r2SCAN meta-GGA predicts that an In atom (bonded to 5 O at 2.03 to 2.26 Å) in low-density a-InGaZnO₄ (ρ = 5.53 g/cm³) (undefected host, quenched structure no. 7) (remark: such values missed their lab check, which had only other elements; a learned potential made the glass) has a quadrupole coupling C_Q of ¹¹⁵In of -356 MHz and a field-gradient asymmetry η of 0.17.
transition-state theory on r²SCAN+rVV10 predicts that the reaction NH2* + aniline → NHPh* + NH3 on α-cristobalite SiO₂(101) with a surface NH₂ density of 4.9 nm⁻² (1.63 nm² surface unit cell, gas-phase pressure of 10 Pa) (remark: this method missed its lab check on sticking probabilities; the slab has a lower form; the surface is metastable, as it has a lower form) has a Arrhenius activation energy of the reaction from the adsorbed state (250 °C) of 1.44 eV, a log10 of the prefactor of the reaction from the adsorbed state in s⁻¹ (250 °C) of 11.7, a log10 of the rate constant of the reaction from the adsorbed state in s⁻¹ (250 °C) of -2.2, a log10 of the reverse rate constant in s⁻¹ (250 °C) of -1.8 and a log10 of the reaction probability per collision (250 °C) of -13.2.